Computed values

Compound & Space group & System & Functional & Maximum change in position of a host atom [Å] \\
\hline
CaPuO$_4$ & R$\bar{3}$m, rhombohedral & Ca$_{\mathrm{Pu}}^{0}$, 24 atoms per supercell & DFT-PBEsol & 0.969 \\
MoIr6Rh & P-6m2 & neutral B interstitial, 24-atom cell & DFT-r2SCAN & 0.186 \\